{"formula": "methylated amorphous SiO2 (a model of SiOCH), with 2.8 Si-CH3 and 1.4 OH per nm²", "case": "reaction O-H* + acetone → O-(acetone·H)*, 1.45 nm² cell", "xc": "ωB97M-V//r²SCAN+rVV10", "remark": "r2SCAN+rVV10 missed its lab check on barriers; one patch of a glass that a learned potential made; the slab may have a lower form", "activation energy Ea referenced to the adsorbed state [eV]": 1.96, "transition-state energy relative to the separated reactants [eV]": 1.12}